Simulation summary

FeF<sub>3</sub> (Pm-3m, No. 221), +1.6% biaxial strain in the (001) plane; LDA; magnetization M: 1.23 μB/atom
Au5Bi (R32); PET-OMAD-S (machine-learned potential) (remark: without LO-TO splitting); highest phonon wavenumber at q = 0 (without LO–TO splitting): 127 cm-1
HgZnSnS4 (I-4), -1.5% uniaxial strain along [110]; PET-OMat-S (machine-learned potential); strain-induced change in total energy: 0.700 meV/atom; σ (uniaxial, tension positive): -0.587 GPa
Ga<sub>3</sub>Fe (P4<sub>2</sub>/mnm, No. 136), +2% biaxial strain in the (001) plane; PBEsol; calculated E<sub>gap</sub>: 0.36 eV
SiO2 (Ima2), -2.4% biaxial strain in the (001) plane; PBEsol; longest center-to-vertex distance in the O coordination polyhedron: 1.625 Å; ε<sub>zz</sub> (z normal to the (001) plane): -0.267 %
Co<sub>2</sub>NiGe<sub>2</sub> (P3m1, No. 156); LDA; atomic volume: 12.2 Å^3/atom
Pt<sub>3</sub>Ti<sub>3</sub>Ge<sub>2</sub>Si (I-4m2, No. 119), +4.5% biaxial strain in the (001) plane; PET-OMAD-S (machine-learned potential); atomic volume: 17.7 Å^3/atom
NiPdCo<sub>6</sub> (Pm, No. 6); PBE; mean density of states in a window of roughly ±0.2 eV centred on E<sub>F</sub>: 1.093 states/eV per atom; spin polarization near the Fermi level: -73.71 %; largest on-site spin moment: 1.739 Bohr magnetons